Simulation summary

DFT (PBEsol) run on CaMgAuIn [Cmc21], (010) surface, 10.4 Å film finished: density of states within about 0.2 eV of the Fermi energy = 0.544 states/eV per atom
HSE06 hybrid DFT run on Ba2Cu2O3 (barium copper oxide) [No. 12], (100) facet, 12.9 Å film finished: avg. NN distance rNN = 1.984 Å, height difference between the highest and lowest nuclei in the film = 10.48 Å, shortest interatomic contact = 1.769 Å
optB88-vdW run on TiTaNb2N4 (titanium tantalum niobium nitride) [No. 99] finished: density of states within about 0.4 eV of the Fermi energy = 0.450 states/eV per atom
r2SCAN meta-GGA run on Sc5CO5 [No. 12], neutral O vacancy (site 1 of 3), 33-atom cell finished: average outward displacement of the defect's nearest neighbors = 0.085 Å, greatest distance moved by any host atom = 0.125 Å
DFT (PBEsol) run on theta-TaN [No. 187], Ir substituting for Ta, 1 in 18 finished: density of states within about 0.4 eV of the Fermi energy = 0.098 states/eV per atom
HSE06 hybrid DFT run on WMo2Ge4Si2 [Fmm2], (010) surface, 12.1 Å film finished: density of states within about 0.2 eV of the Fermi energy = 0.267 states/eV per atom
DFT (PBEsol) run on La3Co2Sn7 [P2/m] finished: density of states within about 0.4 eV of the Fermi energy = 0.638 states/eV per atom
DFT (PBEsol) run on Ag2AlGaTe4 (silver aluminum gallium telluride) [No. 82], Ge substituting for Al, 1 in 4 finished: energy of substitution = 1.49 eV
HSE06 hybrid DFT run on In3AsS3 [Cm], (010) surface, 8.1 Å film finished: surface formation energy = 0.35 J/m^2
B1WC run on Mg6VZnO8 (magnesium vanadium zinc oxide) [No. 123], Cl substituting for O (next to 2 Mg, 2 V and 2 Zn), 6.25% Cl (remark: doubtful: the moment doesn't fit the electron count, so bands are partly filled on this k-mesh) finished: calculated largest energy gap near the Fermi level = 2.053 eV, calculated occupied-unoccupied gap = 0.000 eV, total spin moment per cell = 6.5 μB, maximum local spin moment = 2.750 μB
MS-PBEl run on Zr-Au-Al compound Zr3Au2Al [No. 141], neutral Zr on the Al site, 48-atom cell, from the pure elements (remark: doubtful: it includes the strain energy of another functional's geometry) finished: energy of formation = 1.58 eV
PET-OMat-S (machine-learned potential) run on Ca-Rh-Al compound Ca2RhAl3 [No. 194] finished: Hill-averaged shear modulus GH = 42.29 GPa, VRH Young's modulus = 104.9 GPa, elastic stiffness c11 = 111.8 GPa, elastic stiffness c12 = 34.92 GPa, elastic stiffness c13 = 45.33 GPa, elastic stiffness c33 = 135.6 GPa
HSE06+D3 run on Hf3Zr2SSe9 [No. 8], sheet, 1 layer finished: ionisation energy = 6.18 eV
HISS run on CoGe2 (cobalt germanide) [No. 12], (100) facet, 10.8 Å film finished: density of states within about 0.2 eV of the Fermi energy = 0.323 states/eV per atom
RPA@r2SCAN run on Au4In3Sb (gold indium antimonide) [No. 8] (remark: doubtful: it includes the strain energy of another functional's geometry) finished: enthalpy of formation = -0.16 eV/atom
PET-MAD-S 1.6 (machine-learned potential) run on Y2InN (yttrium indium nitride) [No. 63] finished: K0 = 85 GPa
revPBE0 run on Ga3Al2AsNP3 [C2221] finished: calculated VBM–CBM gap = 2.56 eV
HSE06 hybrid DFT run on Ca-Ag compound Ca2Ag [No. 62], (110) facet, 7.1 Å film finished: density of states within about 0.2 eV of the Fermi energy = 0.705 states/eV per atom
HISS+SOC run on Sr8N4O [No. 216], (001) facet, 16.2 Å film finished: workfunction = 2.60 eV
r2SCAN meta-GGA run on Sr-Au-Zn-Sn compound SrAuZn2Sn [No. 107], (100) facet, 6.7 Å film finished: density of states within about 0.2 eV of the Fermi energy = 0.508 states/eV per atom
r2SCAN meta-GGA run on α′-Ag3In [No. 221], As substituting for Ag, 1 in 24 finished: lattice parameter along the a axis = 4.197 Å, average distance from the dopant site to its 12 nearest neighbors = 2.991 Å, relative change in mean atomic volume = 0.866 %
v2-sregTM run on TiMoCN [P63mc], P substituting for N, 1 in 8 finished: density of states within about 0.4 eV of the Fermi energy = 0.564 states/eV per atom, DOS spin polarization near EF = 7.20 %, total spin moment per cell = 6.52 μB, maximum local spin moment = 0.491 μB
r2SCAN meta-GGA run on TiCuB (titanium copper boride) [No. 63], C substituting for B, 1 in 10 finished: density of states within about 0.4 eV of the Fermi energy = 0.275 states/eV per atom
DFT (PBEsol) run on V2AlC MAX phase [No. 194], Se substituting for C, 1 in 8 finished: energy of substitution = 3.90 eV